Computed values

## Si (Fd-3m) with V on 1.56% of the Si sites (7.7×10²⁰ cm⁻³), periodic array of neutral dopants, at the undoped r2SCAN lattice, no spin-orbit coupling
LAK on r²SCAN geometries results
remark: not checked against measurements
calculated majority-channel V d gap-level centroid, E − E_VBM: 0.070 eV
calculated majority-spin in-gap V d level, bottom relative to E_VBM: 0.01 eV
calculated highest energy of the majority-spin V d-like gap state above the top of the valence band: 0.15 eV
filling of the majority-spin V d level in the gap: 51 %
V character of the majority spin in-gap V d level: 86 %

## ZnO (hexagonal, P63mc) with 2.78% V occupancy on the Zn site (1.2×10²¹ cm⁻³), periodic array of neutral dopants, at the undoped r2SCAN lattice, no spin-orbit coupling
TASK on r²SCAN geometries results
remark: not checked against measurements
calculated majority-channel V d gap-level centroid, E − E_VBM: 1.60 eV
calculated majority-spin in-gap V d level, bottom relative to E_VBM: 1.59 eV
calculated highest energy of the majority-spin V d-like gap state above the top of the valence band: 1.62 eV
filling of the majority-spin V d level in the gap: 100 %
V character of the majority spin in-gap V d level: 81 %